Computed values

r²SCAN+rVV10 run on In2SnTe (I-42d) finished: maximum electron or hole effective mass over all directions = 0.497 m_e
DFT (r2SCAN) run on YPtBr (P-3m1) finished: incompressibility = 19 GPa
DFT (r2SCAN) run on Rh2Se3 (Pbcn) finished: volume = 18.3 A^3/atom
r²SCAN, averaged at 300 K, over all directions run on NaBiO3 (sodium metabismuthate) (Pnma) finished: direction-averaged hole mass = 5.16 m_e
r²SCAN+U with the gap of HSE06, with independent particles run on Gd2Mo3O12 (C2/c), gap: HSE06, wavelength: 193, period: 100, width: 30, height: 90 finished: film n at 193 nm = 2.25, optical constant k of the film at 193 nm = 1.11
hybrid DFT (HSE06) run on PbMn2O6 (P-31m) finished: calculated direct band gap = 2.23 eV
r²SCAN with the gap of HSE06, with independent particles run on geikielite (magnesium titanium trioxide) finished: largest principal value of the long-wavelength refractive index n∞ = 2.10, E0 (Wemple-DiDomenico model) = 8.4 eV
DFT (r2SCAN) run on Ba2TaO4 (I4/mmm) finished: net magnetization = 0.00 μ_B/atom
r²SCAN+rVV10 run on CaGa2Ge2O8 (P-1) finished: net magnetization = 0.00 μ_B/atom
DFT (r2SCAN) run on ScSi (Pnma), (010) surface finished: work function Φ = 3.83 eV
DFT (r2SCAN) run on NaY(SeO3)2 (Pna21) finished: heat of formation = -1.91 eV/atom
r²SCAN+rVV10 run on Lu3NiRhIn4 (P-6), (10-10) surface, no spin finished: surface energy σ = 1.47 J m-2
hybrid DFT (HSE06) run on AlTa2O6 (Cmmm), spin polarisation off finished: volume = 10.7 A^3/atom
r²SCAN+rVV10 run on chalcopyrite AISe (I-42d), (102) slab finished: surface energy σ = 0.49 J m-2
DFT (r2SCAN) run on MgIrO4 (Cmmm) finished: incompressibility = 165 GPa
DFT (r2SCAN) run on Nb3Au (Pm-3n) (remark: the magnetic order is undecided) finished: net magnetization = 0.17 μ_B/atom